Relaxed structures from a DFT study of an adlayer of C2H5 on Al-terminated NiAl(100)

They can include metastable forms and reference structures, such as a clean host or a free molecule. Learned potentials proposed many of the starting structures, and made any amorphous part.

A slab (Al48C2H5Ni36), relaxed in rev-vdW-DF2 with the first 48 atoms held:
91
Lattice="10.3862 0 0 -3.9947 9.5872 0 0 0 25" pbc="T T F"
Al 1.997 0.4 6
Al 5.992 1.198 6
Al -0.399 1.997 6
Al 3.595 2.796 6
Al 7.59 3.595 6
Al 1.198 4.394 6
Al 5.193 5.193 6
Al -1.198 5.992 6
Al 2.796 6.791 6
Al 6.791 7.59 6
Al 0.399 8.389 6
Al 4.394 9.188 6
Ni 0 0 7.44
Ni 3.995 0.799 7.44
Ni 7.989 1.598 7.44
Ni 1.598 2.397 7.44
Ni 5.593 3.196 7.44
Ni -0.799 3.995 7.44
Ni 3.196 4.794 7.44
Ni 7.19 5.593 7.44
Ni 0.799 6.392 7.44
Ni 4.794 7.19 7.44
Ni -1.598 7.989 7.44
Ni 2.397 8.788 7.44
Al 1.997 0.4 8.881
Al 5.992 1.198 8.881
Al -0.399 1.997 8.881
Al 3.595 2.796 8.881
Al 7.59 3.595 8.881
Al 1.198 4.394 8.881
Al 5.193 5.193 8.881
Al -1.198 5.992 8.881
Al 2.796 6.791 8.881
Al 6.791 7.59 8.881
Al 0.399 8.389 8.881
Al 4.394 9.188 8.881
Ni 0 0 10.321
Ni 3.995 0.799 10.321
Ni 7.989 1.598 10.321
Ni 1.598 2.397 10.321
Ni 5.593 3.196 10.321
Ni -0.799 3.995 10.321
Ni 3.196 4.794 10.321
Ni 7.19 5.593 10.321
Ni 0.799 6.392 10.321
Ni 4.794 7.19 10.321
Ni -1.598 7.989 10.321
Ni 2.397 8.788 10.321
Al 1.989 0.384 11.772
Al 5.995 1.195 11.761
Al -0.4 1.972 11.777
Al 3.596 2.793 11.753
Al 7.589 3.622 11.776
Al 1.193 4.396 11.757
Al 5.202 5.208 11.774
Al -1.2 5.995 11.789
Al 2.819 6.8 11.777
Al 6.792 7.592 11.795
Al 0.377 8.379 11.778
Al 4.398 9.188 11.785
Ni 4 0.81 13.226
Ni 7.964 1.645 13.244
Ni 1.604 2.408 13.209
Ni 5.581 3.189 13.214
Ni -0.777 3.956 13.247
Ni 3.191 4.779 13.202
Ni 0.846 6.38 13.248
Ni 2.357 8.79 13.245
Ni 7.178 5.652 13.323
Ni 4.854 7.208 13.333
Ni -1.656 7.978 13.344
Ni 6.4 9.525 13.339
Al 2.024 0.453 14.579
Al 5.975 1.211 14.62
Al -0.395 1.97 14.614
Al 3.593 2.802 14.621
Al 7.578 3.631 14.617
Al 1.22 4.379 14.619
Al 5.158 5.149 14.596
Al -1.146 5.953 14.6
Al 2.831 6.787 14.616
Al 0.378 8.378 14.608
Al 4.338 9.232 14.591
Al 6.793 7.583 14.871
C 6.731 7.62 16.884
H 6.745 6.573 17.238
H 5.732 8.01 17.158
H -2.557 9.483 17.258
H -1.564 8.02 17.405
C -2.57 8.427 17.597
H -2.714 8.455 18.69

A slab (Al48C2H5Ni36), relaxed in rev-vdW-DF2 with the first 48 atoms held:
91
Lattice="10.3862 0 0 -3.9947 9.5872 0 0 0 25" pbc="T T F"
Al 1.997 0.4 6
Al 5.992 1.198 6
Al -0.399 1.997 6
Al 3.595 2.796 6
Al 7.59 3.595 6
Al 1.198 4.394 6
Al 5.193 5.193 6
Al -1.198 5.992 6
Al 2.796 6.791 6
Al 6.791 7.59 6
Al 0.399 8.389 6
Al 4.394 9.188 6
Ni 0 0 7.44
Ni 3.995 0.799 7.44
Ni 7.989 1.598 7.44
Ni 1.598 2.397 7.44
Ni 5.593 3.196 7.44
Ni -0.799 3.995 7.44
Ni 3.196 4.794 7.44
Ni 7.19 5.593 7.44
Ni 0.799 6.392 7.44
Ni 4.794 7.19 7.44
Ni -1.598 7.989 7.44
Ni 2.397 8.788 7.44
Al 1.997 0.4 8.881
Al 5.992 1.198 8.881
Al -0.399 1.997 8.881
Al 3.595 2.796 8.881
Al 7.59 3.595 8.881
Al 1.198 4.394 8.881
Al 5.193 5.193 8.881
Al -1.198 5.992 8.881
Al 2.796 6.791 8.881
Al 6.791 7.59 8.881
Al 0.399 8.389 8.881
Al 4.394 9.188 8.881
Ni 0 0 10.321
Ni 3.995 0.799 10.321
Ni 7.989 1.598 10.321
Ni 1.598 2.397 10.321
Ni 5.593 3.196 10.321
Ni -0.799 3.995 10.321
Ni 3.196 4.794 10.321
Ni 7.19 5.593 10.321
Ni 0.799 6.392 10.321
Ni 4.794 7.19 10.321
Ni -1.598 7.989 10.321
Ni 2.397 8.788 10.321
Al 4.397 9.184 11.748
Al 1.998 0.425 11.778
Al 5.987 1.201 11.756
Al -0.389 2.015 11.776
Al 3.592 2.798 11.784
Al 7.612 3.606 11.777
Al 1.195 4.396 11.794
Al 5.173 5.184 11.779
Al -1.199 5.993 11.784
Al 2.786 6.775 11.775
Al 6.798 7.584 11.764
Al 0.398 8.365 11.779
Ni 7.991 1.576 13.2
Ni 5.632 3.185 13.235
Ni 4.798 7.2 13.213
Ni 2.411 8.8 13.198
Ni 6.379 9.582 13.208
Ni 4.017 0.765 13.254
Ni 1.591 2.456 13.321
Ni -0.745 4.014 13.342
Ni 3.133 4.781 13.331
Ni 7.14 5.59 13.274
Ni 0.81 6.33 13.339
Ni -1.617 8.043 13.255
Al 1.982 0.436 14.622
Al 6.017 1.185 14.616
Al -0.429 1.954 14.603
Al 3.651 2.764 14.596
Al 7.614 3.576 14.606
Al 5.154 5.184 14.622
Al -1.254 6.04 14.573
Al 2.827 6.845 14.596
Al 6.77 7.609 14.619
Al 0.42 8.366 14.614
Al 4.394 9.187 14.618
Al 1.198 4.386 14.867
C 1.228 4.45 16.879
H 1.56 3.46 17.242
H 2.032 5.155 17.163
H -0.445 5.833 17.215
H -0.883 4.121 17.377
C -0.077 4.848 17.57
H 0.033 4.936 18.665

A slab (Al48C2H5Ni36), relaxed in rev-vdW-DF2 with the first 48 atoms held:
91
Lattice="10.3862 0 0 -3.9947 9.5872 0 0 0 25" pbc="T T F"
Al 1.997 0.4 6
Al 5.992 1.198 6
Al -0.399 1.997 6
Al 3.595 2.796 6
Al 7.59 3.595 6
Al 1.198 4.394 6
Al 5.193 5.193 6
Al -1.198 5.992 6
Al 2.796 6.791 6
Al 6.791 7.59 6
Al 0.399 8.389 6
Al 4.394 9.188 6
Ni 0 0 7.44
Ni 3.995 0.799 7.44
Ni 7.989 1.598 7.44
Ni 1.598 2.397 7.44
Ni 5.593 3.196 7.44
Ni -0.799 3.995 7.44
Ni 3.196 4.794 7.44
Ni 7.19 5.593 7.44
Ni 0.799 6.392 7.44
Ni 4.794 7.19 7.44
Ni -1.598 7.989 7.44
Ni 2.397 8.788 7.44
Al 1.997 0.4 8.881
Al 5.992 1.198 8.881
Al -0.399 1.997 8.881
Al 3.595 2.796 8.881
Al 7.59 3.595 8.881
Al 1.198 4.394 8.881
Al 5.193 5.193 8.881
Al -1.198 5.992 8.881
Al 2.796 6.791 8.881
Al 6.791 7.59 8.881
Al 0.399 8.389 8.881
Al 4.394 9.188 8.881
Ni 0 0 10.321
Ni 3.995 0.799 10.321
Ni 7.989 1.598 10.321
Ni 1.598 2.397 10.321
Ni 5.593 3.196 10.321
Ni -0.799 3.995 10.321
Ni 3.196 4.794 10.321
Ni 7.19 5.593 10.321
Ni 0.799 6.392 10.321
Ni 4.794 7.19 10.321
Ni -1.598 7.989 10.321
Ni 2.397 8.788 10.321
Al 5.19 5.197 11.748
Al 2.001 0.397 11.794
Al 5.97 1.187 11.777
Al -0.396 1.995 11.784
Al 3.585 2.779 11.776
Al 7.595 3.592 11.755
Al 1.198 4.369 11.778
Al -1.197 6.015 11.778
Al 2.789 6.797 11.765
Al 6.801 7.606 11.775
Al 0.4 8.388 11.784
Al 4.415 9.197 11.779
Ni 7.95 1.609 13.235
Ni 5.591 3.218 13.198
Ni 3.208 4.799 13.209
Ni 7.176 5.581 13.197
Ni 4.789 7.181 13.214
Ni 0.064 0.012 13.33
Ni 3.941 0.78 13.343
Ni 1.605 2.337 13.321
Ni -0.822 4.027 13.253
Ni 0.817 6.337 13.257
Ni -1.609 8.05 13.34
Ni 2.448 8.792 13.273
Al 5.969 1.218 14.606
Al -0.455 2.03 14.596
Al 3.625 2.841 14.603
Al 7.564 3.609 14.615
Al 1.213 4.356 14.622
Al 5.194 5.193 14.618
Al -1.221 6.014 14.614
Al 2.817 6.772 14.619
Al 6.761 7.535 14.596
Al 0.456 8.341 14.572
Al 4.434 9.198 14.622
Al 1.998 0.407 14.867
C 1.973 0.34 16.88
H 1.64 1.329 17.246
H -0.344 8.549 17.204
H -2.822 9.22 17.163
H 4.084 0.676 17.373
C -0.713 9.532 17.565
H -0.819 9.437 18.659

A slab (Al48C6H15Ni36), relaxed in rev-vdW-DF2 with the first 48 atoms held:
105
Lattice="10.3862 0 0 -3.9947 9.5872 0 0 0 25" pbc="T T F"
Al 1.997 0.4 6
Al 5.992 1.198 6
Al -0.399 1.997 6
Al 3.595 2.796 6
Al 7.59 3.595 6
Al 1.198 4.394 6
Al 5.193 5.193 6
Al -1.198 5.992 6
Al 2.796 6.791 6
Al 6.791 7.59 6
Al 0.399 8.389 6
Al 4.394 9.188 6
Ni 0 0 7.44
Ni 3.995 0.799 7.44
Ni 7.989 1.598 7.44
Ni 1.598 2.397 7.44
Ni 5.593 3.196 7.44
Ni -0.799 3.995 7.44
Ni 3.196 4.794 7.44
Ni 7.19 5.593 7.44
Ni 0.799 6.392 7.44
Ni 4.794 7.19 7.44
Ni -1.598 7.989 7.44
Ni 2.397 8.788 7.44
Al 1.997 0.4 8.881
Al 5.992 1.198 8.881
Al -0.399 1.997 8.881
Al 3.595 2.796 8.881
Al 7.59 3.595 8.881
Al 1.198 4.394 8.881
Al 5.193 5.193 8.881
Al -1.198 5.992 8.881
Al 2.796 6.791 8.881
Al 6.791 7.59 8.881
Al 0.399 8.389 8.881
Al 4.394 9.188 8.881
Ni 0 0 10.321
Ni 3.995 0.799 10.321
Ni 7.989 1.598 10.321
Ni 1.598 2.397 10.321
Ni 5.593 3.196 10.321
Ni -0.799 3.995 10.321
Ni 3.196 4.794 10.321
Ni 7.19 5.593 10.321
Ni 0.799 6.392 10.321
Ni 4.794 7.19 10.321
Ni -1.598 7.989 10.321
Ni 2.397 8.788 10.321
Al 2.009 0.406 11.773
Al 5.974 1.212 11.789
Al -0.422 1.992 11.766
Al 3.593 2.796 11.763
Al 7.592 3.583 11.765
Al 1.232 4.372 11.758
Al 5.2 5.173 11.769
Al -1.227 6.013 11.759
Al 2.799 6.814 11.768
Al 6.785 7.594 11.763
Al 0.407 8.395 11.755
Al 4.41 9.175 11.782
Ni -0.758 4.056 13.173
Ni 0.779 6.349 13.162
Ni -1.599 8.045 13.246
Ni 0.081 0.034 13.29
Ni 3.989 0.785 13.304
Ni 7.906 1.542 13.305
Ni 1.566 2.336 13.271
Ni 5.603 3.205 13.306
Ni 3.243 4.848 13.258
Ni 7.143 5.571 13.262
Ni 4.813 7.085 13.269
Ni 2.389 8.868 13.278
Al -0.463 2.043 14.544
Al 3.555 2.825 14.504
Al 7.662 3.604 14.544
Al 6.806 7.588 14.532
Al 0.41 8.315 14.541
Al 1.226 4.391 14.594
Al -1.216 6.01 14.6
Al 2.749 6.835 14.577
Al 4.452 9.117 14.551
Al 2.027 0.403 14.819
Al 5.946 1.222 14.825
Al 5.197 5.163 14.82
C 2.039 0.46 16.837
C 5.903 1.131 16.839
C 5.274 5.143 16.839
H 5.288 0.251 17.107
H 2.788 1.216 17.137
H 6.053 4.407 17.116
H 7.838 0.175 17.218
H 0.273 1.722 17.161
H 5.335 2.006 17.207
H 4.322 4.719 17.21
H 6.508 6.923 17.191
H -1.559 9.082 17.203
H 4.763 7.214 17.345
H 6.343 9.572 17.312
H 7.876 1.938 17.36
C 0.704 0.764 17.518
C 5.556 6.472 17.541
C 7.25 1.051 17.558
H 0.794 0.855 18.614
H 5.647 6.366 18.635
H 7.144 0.955 18.652

A slab (Al48C6H15Ni36), relaxed in rev-vdW-DF2 with the first 48 atoms held:
105
Lattice="10.3862 0 0 -3.9947 9.5872 0 0 0 25" pbc="T T F"
Al 1.997 0.4 6
Al 5.992 1.198 6
Al -0.399 1.997 6
Al 3.595 2.796 6
Al 7.59 3.595 6
Al 1.198 4.394 6
Al 5.193 5.193 6
Al -1.198 5.992 6
Al 2.796 6.791 6
Al 6.791 7.59 6
Al 0.399 8.389 6
Al 4.394 9.188 6
Ni 0 0 7.44
Ni 3.995 0.799 7.44
Ni 7.989 1.598 7.44
Ni 1.598 2.397 7.44
Ni 5.593 3.196 7.44
Ni -0.799 3.995 7.44
Ni 3.196 4.794 7.44
Ni 7.19 5.593 7.44
Ni 0.799 6.392 7.44
Ni 4.794 7.19 7.44
Ni -1.598 7.989 7.44
Ni 2.397 8.788 7.44
Al 1.997 0.4 8.881
Al 5.992 1.198 8.881
Al -0.399 1.997 8.881
Al 3.595 2.796 8.881
Al 7.59 3.595 8.881
Al 1.198 4.394 8.881
Al 5.193 5.193 8.881
Al -1.198 5.992 8.881
Al 2.796 6.791 8.881
Al 6.791 7.59 8.881
Al 0.399 8.389 8.881
Al 4.394 9.188 8.881
Ni 0 0 10.321
Ni 3.995 0.799 10.321
Ni 7.989 1.598 10.321
Ni 1.598 2.397 10.321
Ni 5.593 3.196 10.321
Ni -0.799 3.995 10.321
Ni 3.196 4.794 10.321
Ni 7.19 5.593 10.321
Ni 0.799 6.392 10.321
Ni 4.794 7.19 10.321
Ni -1.598 7.989 10.321
Ni 2.397 8.788 10.321
Al 2.017 0.437 11.76
Al 5.991 1.219 11.774
Al -0.421 2.008 11.765
Al 3.599 2.798 11.766
Al 7.603 3.592 11.777
Al 1.215 4.399 11.769
Al 5.18 5.161 11.79
Al -1.217 5.989 11.763
Al 2.792 6.802 11.773
Al 6.782 7.574 11.756
Al 0.413 8.377 11.761
Al 4.394 9.166 11.764
Ni 0.037 0.008 13.172
Ni -1.614 8.043 13.156
Ni 4.065 0.768 13.275
Ni 7.948 1.522 13.281
Ni 1.548 2.453 13.254
Ni 5.622 3.185 13.321
Ni -0.717 4.035 13.275
Ni 3.173 4.82 13.321
Ni 7.11 5.575 13.293
Ni 0.779 6.328 13.259
Ni 4.823 7.098 13.259
Ni 2.377 8.876 13.264
Al 3.572 2.762 14.503
Al 7.674 3.582 14.54
Al -1.266 6.045 14.55
Al 2.771 6.877 14.546
Al 2.013 0.434 14.6
Al -0.432 1.962 14.567
Al 6.821 7.634 14.583
Al 0.368 8.325 14.571
Al 4.455 9.111 14.557
Al 5.999 1.214 14.828
Al 1.21 4.405 14.821
Al 5.163 5.156 14.822
C 5.934 1.1 16.842
C 1.258 4.456 16.836
C 5.14 5.134 16.838
H 5.221 0.291 17.089
H 4.446 4.328 17.143
H 1.914 5.301 17.119
H 5.461 2.027 17.215
H 1.789 3.548 17.178
H 7.016 4.039 17.163
H 4.669 6.072 17.187
H 3.742 9.505 17.248
H -0.743 3.723 17.349
H -0.63 5.488 17.252
H 7.166 5.793 17.347
H 7.984 1.666 17.39
C 6.489 4.942 17.532
C 7.254 0.86 17.576
C -0.08 4.579 17.564
H 6.395 4.823 18.625
H 7.122 0.781 18.669
H 0.036 4.639 18.66

A slab (Al48C6H15Ni36), relaxed in rev-vdW-DF2 with the first 48 atoms held:
105
Lattice="10.3862 0 0 -3.9947 9.5872 0 0 0 25" pbc="T T F"
Al 1.997 0.4 6
Al 5.992 1.198 6
Al -0.399 1.997 6
Al 3.595 2.796 6
Al 7.59 3.595 6
Al 1.198 4.394 6
Al 5.193 5.193 6
Al -1.198 5.992 6
Al 2.796 6.791 6
Al 6.791 7.59 6
Al 0.399 8.389 6
Al 4.394 9.188 6
Ni 0 0 7.44
Ni 3.995 0.799 7.44
Ni 7.989 1.598 7.44
Ni 1.598 2.397 7.44
Ni 5.593 3.196 7.44
Ni -0.799 3.995 7.44
Ni 3.196 4.794 7.44
Ni 7.19 5.593 7.44
Ni 0.799 6.392 7.44
Ni 4.794 7.19 7.44
Ni -1.598 7.989 7.44
Ni 2.397 8.788 7.44
Al 1.997 0.4 8.881
Al 5.992 1.198 8.881
Al -0.399 1.997 8.881
Al 3.595 2.796 8.881
Al 7.59 3.595 8.881
Al 1.198 4.394 8.881
Al 5.193 5.193 8.881
Al -1.198 5.992 8.881
Al 2.796 6.791 8.881
Al 6.791 7.59 8.881
Al 0.399 8.389 8.881
Al 4.394 9.188 8.881
Ni 0 0 10.321
Ni 3.995 0.799 10.321
Ni 7.989 1.598 10.321
Ni 1.598 2.397 10.321
Ni 5.593 3.196 10.321
Ni -0.799 3.995 10.321
Ni 3.196 4.794 10.321
Ni 7.19 5.593 10.321
Ni 0.799 6.392 10.321
Ni 4.794 7.19 10.321
Ni -1.598 7.989 10.321
Ni 2.397 8.788 10.321
Al 7.58 3.581 11.744
Al 2.018 0.402 11.774
Al 5.977 1.171 11.792
Al -0.415 1.986 11.769
Al 3.592 2.808 11.773
Al 1.21 4.38 11.761
Al 5.19 5.176 11.771
Al -1.177 6.025 11.761
Al 2.793 6.814 11.774
Al 6.773 7.599 11.759
Al 0.401 8.392 11.765
Al 4.408 9.189 11.777
Ni -0.815 4.027 13.161
Ni 3.173 4.88 13.249
Ni 7.224 5.594 13.155
Ni 0.092 0.016 13.278
Ni 3.978 0.835 13.326
Ni 7.906 1.606 13.281
Ni 1.579 2.334 13.261
Ni 5.621 3.118 13.267
Ni 0.862 6.36 13.269
Ni 4.744 7.14 13.291
Ni -1.645 8.037 13.27
Ni 2.429 8.781 13.323
Al 3.573 2.893 14.55
Al 0.38 8.36 14.499
Al 4.474 9.208 14.54
Al -0.459 2.028 14.565
Al 7.617 3.653 14.559
Al 1.162 4.332 14.576
Al 5.241 5.134 14.579
Al -1.18 6.015 14.597
Al 6.758 7.53 14.557
Al 2.014 0.413 14.824
Al 5.97 1.164 14.827
Al 2.795 6.798 14.819
C 2.067 0.386 16.84
C 5.908 1.245 16.843
C 2.717 6.798 16.834
H 4.957 1.745 17.107
H 1.764 7.285 17.115
H -0.992 9.456 17.127
H 5.803 0.208 17.214
H 2.195 1.429 17.183
H 2.619 5.75 17.175
H -3.258 8.278 17.249
H 4.034 8.515 17.206
H -0.061 0.269 17.347
H 7.164 2.995 17.254
H 8.033 1.456 17.357
H 4.832 6.946 17.385
C 7.063 1.937 17.569
C 3.881 7.476 17.559
C -3.11 9.33 17.563
H 6.93 1.945 18.664
H 3.728 7.535 18.65
H -2.983 9.317 18.659

A slab (Al48C6H15Ni36), relaxed in rev-vdW-DF2 with the first 48 atoms held:
105
Lattice="10.3862 0 0 -3.9947 9.5872 0 0 0 25" pbc="T T F"
Al 1.997 0.4 6
Al 5.992 1.198 6
Al -0.399 1.997 6
Al 3.595 2.796 6
Al 7.59 3.595 6
Al 1.198 4.394 6
Al 5.193 5.193 6
Al -1.198 5.992 6
Al 2.796 6.791 6
Al 6.791 7.59 6
Al 0.399 8.389 6
Al 4.394 9.188 6
Ni 0 0 7.44
Ni 3.995 0.799 7.44
Ni 7.989 1.598 7.44
Ni 1.598 2.397 7.44
Ni 5.593 3.196 7.44
Ni -0.799 3.995 7.44
Ni 3.196 4.794 7.44
Ni 7.19 5.593 7.44
Ni 0.799 6.392 7.44
Ni 4.794 7.19 7.44
Ni -1.598 7.989 7.44
Ni 2.397 8.788 7.44
Al 1.997 0.4 8.881
Al 5.992 1.198 8.881
Al -0.399 1.997 8.881
Al 3.595 2.796 8.881
Al 7.59 3.595 8.881
Al 1.198 4.394 8.881
Al 5.193 5.193 8.881
Al -1.198 5.992 8.881
Al 2.796 6.791 8.881
Al 6.791 7.59 8.881
Al 0.399 8.389 8.881
Al 4.394 9.188 8.881
Ni 0 0 10.321
Ni 3.995 0.799 10.321
Ni 7.989 1.598 10.321
Ni 1.598 2.397 10.321
Ni 5.593 3.196 10.321
Ni -0.799 3.995 10.321
Ni 3.196 4.794 10.321
Ni 7.19 5.593 10.321
Ni 0.799 6.392 10.321
Ni 4.794 7.19 10.321
Ni -1.598 7.989 10.321
Ni 2.397 8.788 10.321
Al 2.001 0.388 11.773
Al 6.011 1.202 11.763
Al -0.386 2.029 11.79
Al 3.578 2.791 11.769
Al 7.576 3.599 11.777
Al 1.195 4.393 11.766
Al 5.214 5.183 11.765
Al -1.197 5.972 11.774
Al 2.776 6.753 11.76
Al 6.791 7.612 11.764
Al 0.386 8.4 11.761
Al 4.403 9.204 11.756
Ni 4.757 7.182 13.171
Ni 2.413 8.734 13.156
Ni -0.029 0.093 13.26
Ni 4.015 0.862 13.259
Ni 8.07 1.616 13.293
Ni 1.621 2.37 13.322
Ni 5.511 3.155 13.275
Ni -0.828 4.006 13.321
Ni 3.245 4.737 13.254
Ni 7.232 5.668 13.283
Ni 0.729 6.422 13.275
Ni -1.578 7.902 13.265
Al 2.023 0.314 14.546
Al 6.06 1.145 14.549
Al 7.506 3.608 14.54
Al 1.222 4.428 14.504
Al 5.225 5.229 14.567
Al 2.782 6.757 14.6
Al 6.73 7.666 14.557
Al 0.431 8.453 14.571
Al 4.365 9.143 14.583
Al -0.369 2.035 14.822
Al 3.584 2.785 14.82
Al -1.205 5.977 14.828
C -0.345 2.059 16.838
C 3.537 2.731 16.836
C -1.142 6.089 16.842
H 2.88 1.887 17.117
H 0.35 2.865 17.14
H -0.425 6.894 17.09
H 0.126 1.122 17.189
H 5.425 1.694 17.245
H 8.166 3.156 17.162
H 3.009 3.64 17.18
H -0.674 5.159 17.215
H -2.939 7.279 17.245
H 8.015 1.403 17.351
H 5.54 3.458 17.352
H 7.19 5.532 17.383
C 8.693 2.253 17.533
C 4.876 2.602 17.562
C -2.463 6.334 17.573
H 8.788 2.376 18.626
H 4.76 2.536 18.658
H -2.334 6.411 18.667

A slab (Al48C8H20Ni36), relaxed in rev-vdW-DF2 with the first 48 atoms held:
112
Lattice="10.3862 0 0 -3.9947 9.5872 0 0 0 25" pbc="T T F"
Al 1.997 0.4 6
Al 5.992 1.198 6
Al -0.399 1.997 6
Al 3.595 2.796 6
Al 7.59 3.595 6
Al 1.198 4.394 6
Al 5.193 5.193 6
Al -1.198 5.992 6
Al 2.796 6.791 6
Al 6.791 7.59 6
Al 0.399 8.389 6
Al 4.394 9.188 6
Ni 0 0 7.44
Ni 3.995 0.799 7.44
Ni 7.989 1.598 7.44
Ni 1.598 2.397 7.44
Ni 5.593 3.196 7.44
Ni -0.799 3.995 7.44
Ni 3.196 4.794 7.44
Ni 7.19 5.593 7.44
Ni 0.799 6.392 7.44
Ni 4.794 7.19 7.44
Ni -1.598 7.989 7.44
Ni 2.397 8.788 7.44
Al 1.997 0.4 8.881
Al 5.992 1.198 8.881
Al -0.399 1.997 8.881
Al 3.595 2.796 8.881
Al 7.59 3.595 8.881
Al 1.198 4.394 8.881
Al 5.193 5.193 8.881
Al -1.198 5.992 8.881
Al 2.796 6.791 8.881
Al 6.791 7.59 8.881
Al 0.399 8.389 8.881
Al 4.394 9.188 8.881
Ni 0 0 10.321
Ni 3.995 0.799 10.321
Ni 7.989 1.598 10.321
Ni 1.598 2.397 10.321
Ni 5.593 3.196 10.321
Ni -0.799 3.995 10.321
Ni 3.196 4.794 10.321
Ni 7.19 5.593 10.321
Ni 0.799 6.392 10.321
Ni 4.794 7.19 10.321
Ni -1.598 7.989 10.321
Ni 2.397 8.788 10.321
Al 2.002 0.384 11.759
Al 6.011 1.182 11.77
Al -0.388 2.027 11.77
Al 3.573 2.814 11.769
Al 7.57 3.603 11.761
Al 1.198 4.394 11.752
Al 5.214 5.189 11.764
Al -1.175 5.976 11.773
Al 2.784 6.76 11.772
Al 6.774 7.606 11.765
Al 0.393 8.403 11.759
Al 4.393 9.189 11.752
Ni -0.021 0.097 13.226
Ni 3.99 0.885 13.22
Ni 8.06 1.631 13.245
Ni -1.592 7.902 13.245
Ni 2.416 8.687 13.23
Ni 1.606 2.36 13.292
Ni 5.512 3.129 13.264
Ni -0.834 3.991 13.289
Ni 3.234 4.79 13.287
Ni 7.274 5.664 13.26
Ni 0.789 6.435 13.295
Ni 4.714 7.173 13.252
Al 2.011 0.32 14.538
Al 7.512 3.6 14.521
Al 1.199 4.399 14.46
Al 5.269 5.199 14.522
Al 6.728 7.657 14.537
Al 0.387 8.483 14.536
Al 4.391 9.199 14.518
Al 6.047 1.132 14.557
Al -0.381 2.027 14.801
Al 3.571 2.8 14.802
Al -1.172 5.978 14.811
Al 2.783 6.752 14.807
C -0.388 2.036 16.822
C 3.511 2.807 16.819
C -1.137 6.08 16.827
C 2.742 6.851 16.825
H 0.331 2.812 17.142
H 8.175 3.216 17.142
H 2.585 3.339 17.108
H -0.443 6.9 17.091
H 1.827 7.411 17.096
H 0.043 1.08 17.173
H 3.363 1.764 17.158
H 4.886 4.468 17.217
H -0.654 5.16 17.204
H 2.579 5.827 17.211
H -2.956 7.239 17.212
H 4.116 8.523 17.188
H 7.932 1.47 17.299
H 7.198 5.486 17.338
H 4.879 6.933 17.321
H 5.634 2.87 17.355
C 8.651 2.281 17.503
C 4.703 3.427 17.549
C -2.471 6.299 17.543
C 3.945 7.481 17.528
H 8.737 2.381 18.599
H 4.56 3.466 18.642
H -2.359 6.372 18.638
H 3.822 7.524 18.624

A slab (Al48C8H20Ni36), relaxed in rev-vdW-DF2 with the first 48 atoms held:
112
Lattice="10.3862 0 0 -3.9947 9.5872 0 0 0 25" pbc="T T F"
Al 1.997 0.4 6
Al 5.992 1.198 6
Al -0.399 1.997 6
Al 3.595 2.796 6
Al 7.59 3.595 6
Al 1.198 4.394 6
Al 5.193 5.193 6
Al -1.198 5.992 6
Al 2.796 6.791 6
Al 6.791 7.59 6
Al 0.399 8.389 6
Al 4.394 9.188 6
Ni 0 0 7.44
Ni 3.995 0.799 7.44
Ni 7.989 1.598 7.44
Ni 1.598 2.397 7.44
Ni 5.593 3.196 7.44
Ni -0.799 3.995 7.44
Ni 3.196 4.794 7.44
Ni 7.19 5.593 7.44
Ni 0.799 6.392 7.44
Ni 4.794 7.19 7.44
Ni -1.598 7.989 7.44
Ni 2.397 8.788 7.44
Al 1.997 0.4 8.881
Al 5.992 1.198 8.881
Al -0.399 1.997 8.881
Al 3.595 2.796 8.881
Al 7.59 3.595 8.881
Al 1.198 4.394 8.881
Al 5.193 5.193 8.881
Al -1.198 5.992 8.881
Al 2.796 6.791 8.881
Al 6.791 7.59 8.881
Al 0.399 8.389 8.881
Al 4.394 9.188 8.881
Ni 0 0 10.321
Ni 3.995 0.799 10.321
Ni 7.989 1.598 10.321
Ni 1.598 2.397 10.321
Ni 5.593 3.196 10.321
Ni -0.799 3.995 10.321
Ni 3.196 4.794 10.321
Ni 7.19 5.593 10.321
Ni 0.799 6.392 10.321
Ni 4.794 7.19 10.321
Ni -1.598 7.989 10.321
Ni 2.397 8.788 10.321
Al 2.796 6.791 11.749
Al 1.976 0.418 11.765
Al 5.984 1.213 11.758
Al -0.399 1.997 11.762
Al 3.603 2.782 11.758
Al 7.612 3.577 11.765
Al 1.21 4.426 11.77
Al 5.175 5.209 11.77
Al -1.219 6 11.765
Al 6.812 7.582 11.765
Al 0.418 8.373 11.77
Al 4.383 9.156 11.77
Ni 3.992 0.712 13.237
Ni 8.007 1.493 13.222
Ni 1.58 2.502 13.222
Ni 5.596 3.283 13.237
Ni -0.719 4.029 13.257
Ni 3.213 4.757 13.286
Ni 7.117 5.512 13.262
Ni 0.762 6.394 13.285
Ni 4.831 7.188 13.285
Ni -1.524 8.07 13.262
Ni 2.379 8.825 13.285
Ni 6.312 9.553 13.257
Al 1.928 0.478 14.543
Al 5.974 1.28 14.533
Al -0.399 1.997 14.541
Al 3.613 2.714 14.533
Al 7.66 3.517 14.543
Al -1.274 6.005 14.527
Al 2.796 6.791 14.456
Al 6.866 7.577 14.527
Al 1.225 4.428 14.799
Al 5.17 5.204 14.808
Al 0.422 8.378 14.808
Al 4.368 9.154 14.799
C 1.263 4.451 16.818
C 5.13 5.107 16.823
C 0.462 8.476 16.823
C 4.329 9.131 16.818
H 4.445 4.281 17.092
H 1.939 5.273 17.121
H 3.653 8.308 17.12
H 1.148 9.302 17.091
H 2.614 0.014 17.205
H 7.824 0.469 17.163
H 1.761 3.525 17.163
H 6.973 3.982 17.206
H -0.631 5.504 17.167
H 4.639 6.025 17.197
H 0.955 7.559 17.198
H 6.224 8.079 17.168
H -0.054 0.25 17.334
H -0.747 3.746 17.334
H 7.17 5.737 17.333
H -1.577 7.846 17.334
C -0.084 4.608 17.524
C 6.468 4.911 17.538
C -0.875 8.672 17.538
C 5.676 8.976 17.525
H 0.015 4.717 18.618
H 6.359 4.835 18.634
H -0.765 8.75 18.634
H 5.576 8.866 18.618
